Formula & Symmetry & System & Method & Remark & Defect density threshold for 10% suppression of κph at room temperature [per cm³] & Defect density threshold for 50% suppression of κph at room temperature [per cm³] \\
\hline
4H-CSi & P6₃mc, hexagonal & Ca substitutional on Si, 4H structure, k site of the Si sublattice, defect charge -2, phonon-carrier scattering excluded, isotropic average & PBEsol (partly with r2SCAN force constants) + T-matrix and Boltzmann transport & the same calculation in r2SCAN missed its lab check on dopants that give free carriers; the defect's scattering is probably a little low; from a small supercell, whose images affect the defect strongly & 1.8e+18 & 5.2e+19 \\